amorphous ternary oxide containing indium and zinc in a mole ratio of 2 to 1, O atom (bonded to 3 In and 1 Zn at 2.15 to 2.39 Å), pristine structure from quench run 5 by r2SCAN meta-GGA (remark: such values missed their lab check; a learned potential made the glass; the sign means little, as η is near 1) => oxygen-17 quadrupolar coupling C_Q 2.71 MHz, quadrupole asymmetry parameter η 0.94
hydroxylated monoclinic HfO$_{2}$($\bar{1}$11) surface (2.3 terminal OH/nm², 2.3 bridging OH/nm²), O atom (in H2O2Zr; bonded to H and Zr) of the adsorbed product of the step O-H* + O-Zr(OH)3* → (O)2Zr(OH)2* + H2O (earlier: ZrCl4 binds at O-H and loses Cl as HCl, then H2O replaces the grafted group's Cl with OH, releasing HCl (three times)), at a coverage of 0.76/nm² by r2SCAN ΔSCF on r2SCAN+rVV10 geometries (remark: not checked against measurements; the product may have lower forms) => O 1s chemical shift referenced to the oxygen atom bonded to 2 H in the free H$_{2}$O molecule -2.89 eV, O 1s initial-state shift vs. O bound to 2 H in H$_{2}$O(g) -0.02 eV, final-state relaxation contribution to the O 1s chemical shift from oxygen bonded to 2 hydrogen atoms in the free H$_{2}$O molecule -2.87 eV
rearranged form of bare monoclinic ZrO2(001), after replacing 2.8 O per nm² by S, periodic surface cell, 1.07 nm² in area by RPBE//r2SCAN+rVV10 => vacuum level shift relative to the unmodified surface, referenced to the electrostatic potential deep in the slab 0.53 eV
prereaction complex for gas-phase formation of MoCl$_{6}$ from MoCl$_{4}$ and Cl$_{2}$ by oxidative addition (OA), S = 1 by ωB97M-V//ωB97X-D3(BJ) (remark: not checked against measurements) => enthalpy at 298 K with respect to the infinitely separated reactants -13.7 kJ mol⁻¹
InGaZnO4 (R3m) with P on 11.1% of the In sites (1.4×10²¹ cm⁻³), crystal with Ga and Zn in separate layers, periodic array of neutral dopants, at the undoped r2SCAN lattice, site symmetry m, no spin-orbit coupling by HSE06 on r2SCAN geometries (remark: not checked against measurements; another form is close in energy, and other methods may prefer it) => dopant-induced energy shift of the lowest-lying state split from the valence-band edge -0.105 eV, spectral weight of the lowest sublevel of the split valence band edge 22 %, energy of the second-lowest VBM-derived level in the doped crystal relative to the undoped VBM 0.007 eV, share of the valence-band-edge spectral weight in the second-lowest split level 19 %, shift on doping of the third-lowest level of the split valence band edge 0.051 eV, weight of the third-lowest level split from the VBM 35 %
amorphous ternary oxide containing gallium and zinc in a mole ratio of 2 to 1, Ga atom (bonded to 4 O; 3.75 Å from the defect) at an O vacancy (charge +2; the missing O was bonded to 2 Ga and 1 Zn; nearest metals Zn at 2.4 Å, Ga at 2.5 Å, Ga at 2.8 Å, Ga at 2.9 Å and Zn at 3.3 Å) by HSE06 on r2SCAN geometries (remark: such values missed their lab check; a learned potential made the glass) => ⁷¹Ga quadrupole coupling constant (C_Q) 15.3 MHz
GeSe in the amorphous state, reaction Ge-Ge + HCl → Ge-Cl + H-Ge of one molecule with one Ge-Ge bond, reactants, molecule in place by a typical 2.47 Å Ge–Ge bond, attacked Ge bonded to 2 Se and 2 Ge, the Ge that leaves bonded to 2 Se and 2 Ge at 91°, 102° and 151° to the bond by r2SCAN+rVV10 (remark: a learned potential made the glass) => Ge–Ge distance between the attacked center and the leaving atom 2.46 Å, internuclear distance r between the attacked germanium and the chlorine of the attacking molecule 5.17 Å, separation between the incoming molecule's Cl and the transferred H 1.30 Å, distance between the leaving Ge and the transferred H 4.24 Å
reaction Rh(Me-amd)(CO)2* → Rh(CO)2* + Me-amd* on Rh(111) precovered with 10.2 Si per nm², 1.57 nm² cell, Me-amd: N,N'-dimethylacetamidinate by rev-vdW-DF2 (remark: the surface itself rearranges) => Rh-N separation at the saddle point for the dissociating bond 2.57 Å, magnitude of the imaginary vibrational wavenumber at the saddle point, slab kept rigid 60 cm^-1, net adsorbate charge at the transition state from Bader analysis -1.07 e, zero-point vibrational energy correction to the forward reaction barrier -0.01 eV
wz-ZnS, stress-free, uniform polarization reversal through the layered hexagonal structure by r2SCAN meta-GGA => spontaneous polarization P$_{s}$ (half the switched charge along c) 63.5 μC/cm²
amorphous In-Ga-Zn oxide (In:Ga:Zn = 1:3:2), H atom (of a hydroxyl; nearest O at 1.000 and 1.68 Å; its O has Ga at 1.96 Å (which has 3 O), Zn at 2.01 Å (5 O), Zn at 2.20 Å (4 O)) at an O vacancy holding two H (charge +2; as one H on metal and a hydroxyl; the missing O was bonded to 2 Ga and 2 Zn; nearest metals Zn at 1.5 Å, Ga at 1.9 Å, Zn at 2.2 Å, Ga at 2.3 Å and Ga at 3.3 Å) by LAK on r2SCAN geometries (remark: such values missed their lab check, which had only other elements; a learned potential made the glass) => C_Q(²H) 0.194 MHz, quadrupole asymmetry parameter η 0.07
diamond-cubic germanium, Hg$_{Ge}$, lowest-energy configuration for each charge state by HSE06 hybrid DFT => hydrostatic strain-induced shift in formation energy for charge state q = -2 at ΔV/V = -1.5%, with E$_{F}$ at the valence band maximum 85 meV, hydrostatic strain-induced shift in formation energy for charge state q = -2 at ΔV/V = +1.5%, with E$_{F}$ at the valence band maximum -84 meV, E$_{f}$(ε) − E$_{f}$(0) for charge state q = -2 with E$_{F}$ at the VBM, biaxial strain ε = -2% in the (001) plane, most favorable orientation -65 meV, E$_{f}$(ε) − E$_{f}$(0) for charge state q = -2 with E$_{F}$ at the VBM, biaxial strain ε = +2% in the (001) plane, most favorable orientation -513 meV, formation enthalpy change of the defect in charge state -2 with uniaxial loading along [110] to -1% strain, preferred orientation, Fermi energy at the valence-band edge -102 meV, formation enthalpy change of the defect in charge state -2 with uniaxial loading along [110] to +1% strain, preferred orientation, Fermi energy at the valence-band edge -125 meV
HCOOH on an otherwise clean Ti(0001) surface, non-dissociative adsorption, θ = 0.84 nm⁻² by r2SCAN+rVV10 (remark: the slab's magnetism is unchecked; the slab's magnetism is probably much exaggerated; at best metastable, as a reacted form is lower in r2SCAN+rVV10) => shortest interfacial C-Ti bond, adsorbate C to substrate Ti 2.19 Å, shortest interfacial O-Ti bond, adsorbate O to substrate Ti 2.10 Å, largest-magnitude change in C-O bond length on adsorption (signed) 0.207 Å, largest-magnitude change in C-H bond length on adsorption (signed) -0.007 Å, largest-magnitude change in O-H bond length on adsorption (signed) -0.001 Å